First-principles data

compound; symmetry; system; method; result
TaVO5; P21/m; (010) surface, 3.7 Å film; PBE; electron affinity (EA) 5.03 eV
(11-20)-oriented NiZnSn2 surface; P-3m1, #164; t_film = 8.3 Å; PBEsol; electronic DOS in a window of about ±0.2 eV centered on the Fermi energy 0.490 states/eV per atom